First-principles data

When BaNi₃Ga₂ in C2/m, No. 12 is calculated with r2SCAN meta-GGA, the reflectivity for light of wavelength 450 nm is 48 %, the reflectivity for light of wavelength 550 nm is 53 %, the reflectivity for light of wavelength 633 nm is 56 % and the reflectivity for light of wavelength 650 nm is 57 %.
We ran r2SCAN meta-GGA on TiCu₂Si₂ in I4/mmm, No. 139 and found that its reflectivity for light of wavelength 450 nm is 54 %, its reflectivity for light of wavelength 550 nm is 50 %, its reflectivity for light of wavelength 633 nm is 56 % and its reflectivity for light of wavelength 650 nm is 56 %.
When Nb₂CuGa₃ in P6₃/mmc, No. 194 is calculated with r2SCAN meta-GGA, the reflectivity for light of wavelength 450 nm is 49 %, the reflectivity for light of wavelength 550 nm is 55 %, the reflectivity for light of wavelength 633 nm is 52 % and the reflectivity for light of wavelength 650 nm is 52 %.
When LuPt₂Si₂ in I4/mmm, No. 139 is calculated with r2SCAN meta-GGA, the reflectivity for light of wavelength 450 nm is 47 %, the reflectivity for light of wavelength 550 nm is 50 %, the reflectivity for light of wavelength 633 nm is 54 % and the reflectivity for light of wavelength 650 nm is 57 %.
When Nb₅Bi₄ in I4/m, No. 87 is calculated with r2SCAN meta-GGA, the reflectivity for light of wavelength 450 nm is 47 %, the reflectivity for light of wavelength 550 nm is 49 %, the reflectivity for light of wavelength 633 nm is 52 % and the reflectivity for light of wavelength 650 nm is 53 %.
We ran r2SCAN meta-GGA on CaPt₈P₂ in C2/m, No. 12 and found that its reflectivity for light of wavelength 450 nm is 53 %, its reflectivity for light of wavelength 550 nm is 55 %, its reflectivity for light of wavelength 633 nm is 58 % and its reflectivity for light of wavelength 650 nm is 59 %.
We ran r²SCAN+rVV10 on RbPdTe in C2/m and found that its reflectivity for light of wavelength 450 nm is 19 %, its reflectivity for light of wavelength 550 nm is 15 %, its reflectivity for light of wavelength 633 nm is 28 % and its reflectivity for light of wavelength 650 nm is 31 %.
We ran r2SCAN meta-GGA on YIrGe₂ in Immm, No. 71 and found that its reflectivity for light of wavelength 450 nm is 44 %, its reflectivity for light of wavelength 550 nm is 43 %, its reflectivity for light of wavelength 633 nm is 42 % and its reflectivity for light of wavelength 650 nm is 41 %.
We ran r2SCAN meta-GGA on Ba₂Pt₄InAs₃ in P4̄m2, No. 115 and found that its reflectivity for light of wavelength 450 nm is 36 %, its reflectivity for light of wavelength 550 nm is 50 %, its reflectivity for light of wavelength 633 nm is 53 % and its reflectivity for light of wavelength 650 nm is 54 %.
We ran r2SCAN meta-GGA on mertieite-II (Pd₈Sb₃) and found that its reflectivity for light of wavelength 450 nm is 48 %, its reflectivity for light of wavelength 550 nm is 57 %, its reflectivity for light of wavelength 633 nm is 59 % and its reflectivity for light of wavelength 650 nm is 60 %.
We ran r2SCAN meta-GGA on Y₃IrPdAl₂Sn₂ in Amm2, No. 38 and found that its reflectivity for light of wavelength 450 nm is 44 %, its reflectivity for light of wavelength 550 nm is 48 %, its reflectivity for light of wavelength 633 nm is 46 % and its reflectivity for light of wavelength 650 nm is 46 %.
When CaAgAu₂ in Cmcm, No. 63 is calculated with r2SCAN meta-GGA, the reflectivity for light of wavelength 450 nm is 69 %, the reflectivity for light of wavelength 550 nm is 77 %, the reflectivity for light of wavelength 633 nm is 78 % and the reflectivity for light of wavelength 650 nm is 78 %.
When RhZnAl4 in I41/amd is calculated with r2SCAN meta-GGA, the reflectivity for light of wavelength 450 nm is 45 %, the reflectivity for light of wavelength 550 nm is 46 %, the reflectivity for light of wavelength 633 nm is 69 % and the reflectivity for light of wavelength 650 nm is 73 %.
We ran r2SCAN meta-GGA on La₂Ir₄InSb₃ in P4̄m2, No. 115 and found that its reflectivity for light of wavelength 450 nm is 43 %, its reflectivity for light of wavelength 550 nm is 44 %, its reflectivity for light of wavelength 633 nm is 43 % and its reflectivity for light of wavelength 650 nm is 43 %.
When ScCo2Si4 in Pnma is calculated with r2SCAN meta-GGA, the reflectivity for light of wavelength 450 nm is 49 %, the reflectivity for light of wavelength 550 nm is 49 %, the reflectivity for light of wavelength 633 nm is 49 % and the reflectivity for light of wavelength 650 nm is 48 %.
When LaCuGa in P6̄m2, No. 187 is calculated with r2SCAN meta-GGA, the reflectivity for light of wavelength 450 nm is 50 %, the reflectivity for light of wavelength 550 nm is 47 %, the reflectivity for light of wavelength 633 nm is 56 % and the reflectivity for light of wavelength 650 nm is 58 %.